Calculated properties

Formula	System	Method	Remark	Trap energy E_T − E_V for the +1/0 transition, with respect to the a-SiO2 valence band [eV]	E_C − E_t (+1/0, a-SiO2) [eV]	(0/-2) charge transition level above the VBM of orthorhombic HfO2 [eV]	Trap depth ε(0/-2) below the o-HfO2 CBM [eV]	Trap energy E_T − E_V for the 0/-2 transition, with respect to the a-SiO2 valence band [eV]	E_C − E_t (0/-2, a-SiO2) [eV]
O vacancy close to the o-HfO2(100)/a-SiO2 heterointerface	o-HfO2, d = 4.5 Å from interface 2, 3 Hf neighbours	hybrid DFT (HSE06)	one site in one model; this method missed its lab check	4.44	3.03	5.33	0.70	5.74	1.74